DFT results

DFT (PBEsol) predicts that tetragonal ZrNiCuSi2 (zirconium nickel copper silicide) in I-4m2 (+2.4% uniaxial strain along [100], other dimensions held) has a softest optical mode frequency at q = 0 (negative if unstable) of 152.1 1/cm.
hybrid DFT (HSE06) predicts that monoclinic Sn3Si4Ge2C3 in Cm has a volume of 18.4 Å^3/atom.